Simulation summary

* ZnSbAs (P41212): r2SCAN theoretical bandgap 1.0 eV
* Ag1 As4 Ga1 Si2 (#7): r2SCAN theoretical bandgap 0.7 eV
* O3 Ta1 Tl1 (#92): r2SCAN theoretical bandgap 1.1 eV
* Na4Cu6O5 (P31c): r²SCAN+U theoretical bandgap 1.4 eV
* Ba2 O6 Pt1 Ti1 (#225): HSE06 theoretical bandgap 2.5 eV
* As2 Ga1 La1 (#36): DD-r²SCANH with spin-orbit coupling theoretical bandgap 0.9 eV
* Be2InGa3Sn2As8 (P2): HSE06 theoretical bandgap 1.1 eV
* Ba1 Mn1 O6 Pb1 Ti1 (#160): r²SCAN+U theoretical bandgap 1.3 eV